amorphous HfO2 with 6.7 OH/nm², reaction O-[C3H9Si]* + ZrCl4 → O-ZrCl3* + [C3H9Si]Cl at a full inhibitor layer of (dimethylamino)trimethylsilane (bound by SiMe3(NMe2) + H* → SiC3H9* + C2H7N; 2.5 per nm²), less one molecule per cell,, 1.19 nm² cell
functional: rev-vdW-DF2//r²SCAN+rVV10
remark: not checked against measurements; one patch of a glass that a learned potential made
transition-state energy relative to the separated reactants: 0.23 eV
activation energy from the adsorbed state: 2.03 eV
energy of the adsorbed products relative to the separated reactants: -0.83 eV
reaction energy to the fully separated products, referenced to the separated reactants: -0.41 eV

amorphous Al2O3 with 7.2 OH per nm², carrying the product of O-H* + Ru(EtCp)(dmpd) → O-Ru(EtCp)* + Hdmpd, reaction Ru(EtCp)* + H2 → RuH(EtCp)* + H* (with that H on an atom that held the fragment), 1.11 nm² cell
functional: HSE06-D3(BJ)//r²SCAN+rVV10
remark: not checked against measurements; one patch of a glass that a learned potential made; the slab has a lower form
transition-state energy relative to the separated reactants: 0.69 eV
energy of the adsorbed products relative to the separated reactants: 0.00 eV

amorphous SiO2 with 4.1 OH/nm², reaction O-H* + Ru(acac)2(CO)2 → O-Ru(acac)(CO)2* + Hacac (Ru(acac)2(CO)2 = bis(acetylacetonato)dicarbonylruthenium) at a full inhibitor layer of bis(dimethylamino)dimethylsilane (bound by SiMe2(NMe2)2 + H* → SiC4H12N* + C2H7N; 2.1 per nm²), 1.45 nm² cell
functional: r²SCAN+rVV10
remark: not checked against measurements; one patch of a glass that a learned potential made; the slab has a lower form; the top may be a constrained point on the way into the layer
transition-state energy relative to the separated reactants: 1.20 eV
ΔETS = ETS(with inhibitor) − ETS(without inhibitor), best site on each surface: 1.41 eV

amorphous MoO3 with 4.1 OH/nm² (model of the native oxide on Mo), reaction O-[C3H9Si]* + Ru(EtCp)2 → O-Ru(EtCp)* + [C3H9Si]EtCp (Ru(EtCp)2 = bis(ethylcyclopentadienyl)ruthenium) at a full inhibitor layer of (dimethylamino)trimethylsilane (bound by SiMe3(NMe2) + H* → SiC3H9* + C2H7N; 2.7 per nm²), less one molecule per cell,, 1.46 nm² cell
functional: HSE06-D3(BJ)//r²SCAN+rVV10
remark: not checked against measurements; a lower path may exist; a structure isn't fully relaxed; from a constrained structure, not a true saddle; its electronic state is in doubt; one patch of a glass that a learned potential made
transition-state energy relative to the separated reactants: 4.94 eV
activation energy from the adsorbed state: 6.03 eV

clean TiN(100), reaction Ru(EtCp)(NC4H4) → Ru(EtCp)* + NC4H4* (Ru(EtCp)(NC4H4) = (ethylcyclopentadienyl)(pyrrolyl)ruthenium), 1.16 nm² cell
functional: r²SCAN+rVV10
remark: this method missed its lab check on barriers; a higher saddle may lie on the way; an approximate top, which may be no true saddle
transition-state energy relative to the separated reactants: -0.54 eV

clean W(110) surface, reaction Hf(NMe2)4 → Hf(NMe2)3* + NMe2* (Hf(NMe2)4 = tetrakis(dimethylamido)hafnium) at a full inhibitor layer of acetone (bound by acetone → C3H5O* + ½ H2; 4.7 per nm²), less one molecule per cell,, 1.48 nm² cell
functional: rev-vdW-DF2//r²SCAN+rVV10
remark: not checked against measurements; from a constrained structure, not a true saddle
transition-state energy relative to the separated reactants: 0.34 eV
activation energy from the adsorbed state: 1.12 eV
ΔETS = ETS(with inhibitor) − ETS(without inhibitor), best site on each surface: 3.34 eV

wurtzite CoO(0001) with 5.7 bridging OH per nm² (a model of native cobalt oxide), reaction O-[C6H11]* + MoO2Cl2 → O-MoOCl2(O[C6H11])* at a full inhibitor layer of 3-hexyne (bound by hexyne + H* → C6H11*; 2.8 per nm²), less one molecule per cell,, 1.40 nm² cell
functional: r²SCAN+rVV10
remark: not checked against measurements; an unconfirmed saddle; its electronic state is in doubt
transition-state energy relative to the separated reactants: -0.29 eV
activation energy from the adsorbed state: 1.92 eV

clean Cu(111) surface, reaction HfCl4 → HfCl3* + Cl* at a full inhibitor layer of benzoic acid (bound by PhCOOH → C7H5O2* + ½ H2; 5.4 per nm²), 1.48 nm² cell
functional: rev-vdW-DF2//r²SCAN+rVV10
remark: not checked against measurements; an inhibitor lifts off the surface, over an unknown barrier; includes a rearrangement of the surface; the inhibitors move aside, over an unknown barrier; the top may be a constrained point on the way into the layer
transition-state energy relative to the separated reactants: 1.60 eV
ΔETS = ETS(with inhibitor) − ETS(without inhibitor), best site on each surface: 2.24 eV

clean Ru(0001) surface, reaction [C4H9S]* + CoCp2 → C5H5* + [C4H9S]Co(C5H5) (CoCp2 = bis(cyclopentadienyl)cobalt) at a full inhibitor layer of butanethiol (bound by BuSH → C4H9S* + ½ H2; 5.7 per nm²), 1.57 nm² cell
functional: optB88-vdW//r²SCAN+rVV10
remark: not checked against measurements; from a constrained structure, not a true saddle
transition-state energy relative to the separated reactants: 5.47 eV
activation energy from the adsorbed state: 6.22 eV

clean Mo(110) surface, reaction CoCp(CO)2 → Co(C5H5)(CO)* + CO* (CoCp(CO)2 = dicarbonyl(cyclopentadienyl)cobalt), 1.12 nm² cell
functional: optB88-vdW//r²SCAN+rVV10
remark: r2SCAN+rVV10 missed its lab check on barriers
transition-state energy relative to the separated reactants: -3.73 eV

NH2/H-terminated Si(100)-(2×1) (one of each per dimer, all NH2 on the same side of the dimer row), reaction [C4H9S]* + Ru(tmm)(CO)3 → [C4H9S]Ru(tmm)(CO)2* + CO (Ru(tmm)(CO)3 = tricarbonyl(trimethylenemethane)ruthenium) at a full inhibitor layer of butanethiol (bound by BuSH + NH2* → C4H9S* + NH3; 3.4 per nm²), less one molecule per cell,, 1.18 nm² cell
functional: rev-vdW-DF2//r²SCAN+rVV10
remark: not checked against measurements; an unconfirmed saddle
transition-state energy relative to the separated reactants: 1.31 eV
activation energy from the adsorbed state: 1.86 eV

Si0.5Ge0.5(100) with OH on the Si end and H on the Ge end of each dimer, placed on alternate sides of the row, reaction O-[C3H9Si]* + MoO2Cl2 → O-MoOCl2(O[C3H9Si])* at a full inhibitor layer of (dimethylamino)trimethylsilane (bound by SiMe3(NMe2) + H* → SiC3H9* + C2H7N; 3.3 per nm²), less one molecule per cell,, 1.22 nm² cell
functional: rev-vdW-DF2//r²SCAN+rVV10
remark: not checked against measurements; one random arrangement of the alloy
transition-state energy relative to the separated reactants: 0.97 eV
activation energy from the adsorbed state: 1.63 eV
energy of the adsorbed products relative to the separated reactants: -0.24 eV

amorphous Si3N4 with surface densities of 4.3 NH2 and 4.3 NH per nm², reaction N-[C6H12BO2]* + HfCl4 → N-HfCl3* + [C6H12BO2]Cl at a full inhibitor layer of pinacolborane (bound by HBpin + H* → BC6H12O2* + H2; 1.7 per nm²), less one molecule per cell,, 1.16 nm² cell
functional: optB88-vdW//r²SCAN+rVV10
remark: not checked against measurements; its edge-sharing tetrahedra may be unusually reactive; one patch of a glass that a learned potential made; the slab has a lower form
transition-state energy relative to the separated reactants: 0.30 eV
activation energy from the adsorbed state: 2.33 eV
energy of the adsorbed products relative to the separated reactants: -0.51 eV
reaction energy to the fully separated products, referenced to the separated reactants: 0.39 eV

clean Co(0001) surface, reaction Ru(EtCp)(dmpd) → C14H19Ru* + H* (by C-H scission; Ru(EtCp)(dmpd) = (2,4-dimethylpentadienyl)(ethylcyclopentadienyl)ruthenium), 0.84 nm² cell
functional: optB88-vdW//r²SCAN+rVV10
remark: r2SCAN+rVV10 missed its lab check on barriers; crowded by its periodic images; the saddle may be that of another motion
transition-state energy relative to the separated reactants: -0.60 eV

bare Pt(111), reaction MoO2Cl2 → MoO2Cl* + Cl* at a full inhibitor layer of butylphosphonic acid (bound by BuPO3H2 → PC4H10O3* + ½ H2; 4.8 per nm²), less one molecule per cell,, 1.67 nm² cell
functional: rev-vdW-DF2//r²SCAN+rVV10
remark: not checked against measurements; an unconfirmed saddle; the reference layer relaxed to a lower form
transition-state energy relative to the separated reactants: -0.70 eV
activation energy from the adsorbed state: 0.75 eV
ΔETS = ETS(with inhibitor) − ETS(without inhibitor), best site on each surface: 0.39 eV

clean Rh(111) surface, reaction HfCl4 → HfCl3* + Cl* at a full inhibitor layer of butanethiol (bound by BuSH → C4H9S* + ½ H2; 7.0 per nm²), less one molecule per cell,, 0.99 nm² cell
functional: rev-vdW-DF2//r²SCAN+rVV10
remark: not checked against measurements; its electronic state is in doubt; r2SCAN+rVV10's magnetism here may be an artefact; the inhibitors move aside, over an unknown barrier; the reference layer relaxed to a lower form; the top may be a constrained point on the way into the layer
transition-state energy relative to the separated reactants: 2.99 eV
ΔETS = ETS(with inhibitor) − ETS(without inhibitor), best site on each surface: 4.92 eV

bare TiC(100), reaction Ru(tmm)(CO)3 → Ru(tmm)(CO)2* + CO* (Ru(tmm)(CO)3 = tricarbonyl(trimethylenemethane)ruthenium), 1.21 nm² cell
functional: RPBE//r²SCAN+rVV10
remark: r2SCAN+rVV10 missed its lab check on barriers
transition-state energy relative to the separated reactants: 1.54 eV

(0001) facet of hexagonal La2O3 bearing 10.0 hydroxyl (OH) groups per square nanometer, reaction O-H* + Hf(NMe2)4 → O-Hf(NMe2)3* + HNMe2 (Hf(NMe2)4 = tetrakis(dimethylamido)hafnium) at a full inhibitor layer of aniline (bound by aniline + OH* → C6H6N* + H2O; 3.3 per nm²), 1.20 nm² cell
functional: r²SCAN+rVV10
remark: not checked against measurements; a higher saddle may lie on the way; an unconfirmed saddle; the slab has a lower form; the surface has many forms, and lower ones may exist
transition-state energy relative to the separated reactants: 1.37 eV
activation energy from the adsorbed state: 2.15 eV
ΔETS = ETS(with inhibitor) − ETS(without inhibitor), best site on each surface: 3.09 eV

amorphous InGaZnO4 with 6.9 OH/nm², reaction Mo(PhEt)2 → Mo(PhEt)* + PhEt (Mo(PhEt)2 = bis(ethylbenzene)molybdenum), 1.16 nm² cell
functional: optB88-vdW//r²SCAN+rVV10
remark: r2SCAN+rVV10 missed its lab check on barriers; a lower path may exist; crowded by its periodic images; one patch of a glass that a learned potential made; the slab has a lower form
transition-state energy relative to the separated reactants: -0.19 eV